HSE06 hybrid DFT predicts that the neutral Ag vacancy in Ag2BaSn3 (space group No. 191) (simulation box of 36 atoms) has a mean density of states in a window of roughly ±0.4 eV centred on E_F of 0.341 states/eV per atom.
r2SCAN meta-GGA predicts that substitutional Sn on the Si site in N2SiTi3 (space group No. 194) (1/8 substitution) has a mean density of states in a window of roughly ±0.4 eV centred on E_F of 0.392 states/eV per atom.